{"compound": "AlMe3 adsorbed on α-quartz SiO2(0001) with 9.7 F per nm²", "system": "coverage 0.70 per nm², intact", "method": "RPA+rSE@PBEsol//r2SCAN+rVV10", "remark": "not checked against measurements; counts from the monomer, though the vapour can be largely dimers; at best metastable, as a reacted form is lower in r2SCAN+rVV10", "adsorption energy (negative if bound) [eV]": -0.39}
{"compound": "atomic Br adsorbed on Al/Sc-terminated Al3Sc(111) precovered with 13.8 Al per nm²", "system": "1.16 nm² cell", "method": "RPBE//rev-vdW-DF2", "remark": "the same calculation in rev-vdW-DF2 missed its lab check on clean surfaces", "adsorption energy E_ads (negative = bound) [eV]": -2.71, "E_ads − E_ads(clean surface), positive if weaker [eV]": 0.32}
{"compound": "adsorbed BCl3 on Ru(0001)", "method": "RPBE//rev-vdW-DF2", "remark": "the same calculation in rev-vdW-DF2 missed its lab check", "adsorption energy E_ads (negative = bound) [eV]": -0.31, "reaction energy to form it from the gases HCl, BH3 and H2 [eV]": -2.44}
{"compound": "Al(N(CH3)2)2Cl surface species on the (Al,Co)-terminated CoAl(110) facet", "method": "r2SCAN+rVV10//rev-vdW-DF2", "remark": "the same calculation in rev-vdW-DF2 missed its lab check; the slab's lower magnetic state isn't used", "adsorption energy E_ads (negative = bound) [eV]": -2.70, "ΔEf (vs. Al(s), CH4(g), NH3(g), HCl(g), H2(g)) [eV]": -0.06}
{"compound": "SiH2Cl2 adsorbed on Mo(321)", "method": "RPBE//rev-vdW-DF2", "remark": "the same calculation in rev-vdW-DF2 missed its lab check; some starts fell apart, so it may be short-lived", "adsorption energy E_ads (negative = bound) [eV]": 0.06, "reaction energy to form it from the gases HCl, SiH4 and H2 [eV]": -1.36}
{"compound": "CH3 on β-Si3N4(0001) with surface coverages of 6.0 NH2/nm² and 6.0 NH/nm²", "system": "coverage 0.67 per nm², intact", "method": "RPBE-D3//r2SCAN+rVV10", "remark": "not checked against measurements", "adsorption energy (negative if bound) [eV]": -0.17}
{"compound": "adsorption system of C2H2 on hydroxylated Al2O3(0001) (α phase), 15.3 bridging OH nm^-2", "system": "coverage 0.73 per nm², intact", "method": "ωB97M-V//r2SCAN+rVV10", "remark": "not checked against measurements", "adsorption energy (negative if bound) [eV]": -0.35}
{"compound": "RuCp2 adsorbed on aminated monoclinic HfO2(001), with 3.8 bridging NH2 and 3.8 bridging OH per nm²", "system": "coverage 0.95 per nm², intact", "method": "RPBE-D3//r2SCAN+rVV10", "remark": "not checked against measurements; the surface is metastable, as it has a lower form", "adsorption energy (negative if bound) [eV]": -0.70}